Computed values

GGA-PBE gives a neutral Zn antisite on the Cd site (ZnCd) in ZnCdSSe [Pmm2] (biaxial ε∥ = +0.75% on (100) ≡ {100}_tet, 32 atoms/cell, μi from the pure elements) (remark: doubtful: it includes the strain energy of another functional's geometry) an E_f of -0.41 eV.

PET-MAD-S 1.6 (machine-learned potential) predicts that a neutral Se antisite on the Pd site (SePd) in palladium diselenide [Pa-3] (24-atom host supercell, Se-rich regime) has an E_f of 1.49 eV.

RPBE gives a neutral Ag vacancy (site 1 of 2) in Ag2ReTcO8 [I-4] (24-atom cell, from the pure elements) (remark: doubtful: it includes the strain energy of another functional's geometry) an E_f of 1.19 eV.

LDA gives a neutral interstitial F atom (F_i) in PtSeTe [P3m1] (pure-element reservoirs, 27-atom supercell) (remark: doubtful: it includes the strain energy of another functional's geometry) an E_f of -0.94 eV.

GGA-PBEsol gives a neutral Al antisite on the In site (AlIn) (next to 4 As) in Al2In3P2As3 [Cm] (pure-element reservoirs, 30-atom supercell) (remark: doubtful: it includes the strain energy of another functional's geometry) an E_f of -0.49 eV.

GGA-PBEsol gives a neutral Ag antisite on the Ge site (AgGe) (next to 3 Ag and 6 Sc) in AgScGe [P31m] (pure-element reservoirs, 27-atom supercell) an E_f of 2.14 eV.

PET-OMat-S+D3(BJ) (machine-learned potential) predicts that a neutral Ge vacancy (site 2 of 3) in Ge3Si3N8 [Pm] (42-atom cell, from the pure elements) has an E_f of 9.04 eV.

r²SCAN predicts that a neutral In antisite on the Al site (InAl) (next to 2 As, 2 P and 2 Sb) in InAl3PAs2Sb [Amm2] (pure-element reservoirs, 32-atom supercell) has an E_f of 0.64 eV.

PBE+D3(BJ) gives a neutral Se antisite on the S site (SeS) in ordered AlSe0.5S0.5 [P-6m2] (pure-element reservoirs, 32-atom supercell) an E_f of 0.53 eV.

PW91 predicts that a neutral O vacancy (VO) (next to 1 H) in KH2PO3S [Cm] (pure-element reservoirs, 32-atom supercell) (remark: doubtful: it includes the strain energy of another functional's geometry) has an E_f of 3.35 eV.

PW91 gives a neutral Ga antisite on the In site (GaIn) (site 2 of 2) in Al2GaIn2As5 [Cm] (pure-element reservoirs, 30-atom supercell) (remark: doubtful: it includes the strain energy of another functional's geometry) an E_f of -0.44 eV.

r2SCAN+D3(BJ)-ATM gives a neutral O vacancy (VO) (4-fold site) in SnHfSr2O6 [C2/m] (pure-element reservoirs, 30-atom supercell) (remark: doubtful: it includes the strain energy of another functional's geometry) an E_f of 5.22 eV.

r²SCAN predicts that a neutral Al antisite on the As site (AlAs) (site 2 of 2) in ordered AlP0.4As0.6 [Imm2] (pure-element reservoirs, 30-atom supercell) (remark: doubtful: it includes the strain energy of another functional's geometry) has an E_f of 4.31 eV.

PET-OMAD-S (machine-learned potential) predicts that a neutral Se interstitial in NbSeTe [P3m1] (36-atom cell, from the pure elements) (remark: doubtful: it includes the strain energy of another functional's geometry) has an E_f of 1.39 eV.

SevenNet-0 (machine-learned potential) gives a neutral interstitial Li atom (Li_i) in fluorite calcium difluoride (24-atom host supercell, F-rich regime) an E_f of 2.25 eV.

GGA-PBE predicts that a neutral Ge vacancy in Li2GeTeO6 [R3] (40-atom cell, from the pure elements) has an E_f of 10.52 eV.

LDA gives a neutral interstitial Li atom (Li_i) in magnesium monoxide (54-atom host supercell, O-rich regime) (remark: doubtful: it includes the strain energy of another functional's geometry) an E_f of 4.90 eV.

r²SCAN predicts that a neutral O vacancy (VO) (site 1 of 2) in orthorhombic perovskite strontium hafnium oxide [Pnma] (pure-element reservoirs, 40-atom supercell) has an E_f of 7.15 eV.

PET-OMat-S (machine-learned potential) gives a neutral B vacancy (3-fold site) in B2NP [P3m1] (36-atom cell, from the pure elements) an E_f of 0.91 eV.

r²SCAN predicts that a neutral Co antisite on the Si site (CoSi) (site 2 of 6) in Ni3PtCo2Si6 [Pm] (pure-element reservoirs, 24-atom supercell) (remark: doubtful: it includes the strain energy of another functional's geometry) has an E_f of 1.62 eV.

GGA-PBEsol gives a neutral Mn vacancy (VMn) in SnTi2MnO6 [R3] (pure-element reservoirs, 40-atom supercell) (remark: doubtful) an E_f of 0.70 eV.

MACE-MPA-0+D3(BJ) (machine-learned potential) gives a neutral S vacancy (VS) (site 2 of 5) in ordered Cd0.2Zn0.8S [Cm] (pure-element reservoirs, 30-atom supercell) an E_f of 4.04 eV.

SevenNet-l3i5 (machine-learned potential) gives a neutral interstitial O atom (O_i) in IrLaSi3 [I4mm] (pure-element reservoirs, 25-atom supercell) an E_f of -2.29 eV.

GGA-PBE predicts that a neutral Pb antisite on the Ca site (PbCa) in PbCaTe2 [P4/mmm] (pure-element reservoirs, 32-atom supercell) (remark: doubtful) has an E_f of 2.53 eV.